* NbWSi4 (C2/m, monoclinic), uniaxial strain ε = -1.5% along [010]: GGA-PBE calculated energy band gap 0.0 eV
* ZrGe2O6 (C222, orthorhombic), in the unit cell of TiGe2O6: r2SCAN meta-GGA calculated energy band gap 4.9 eV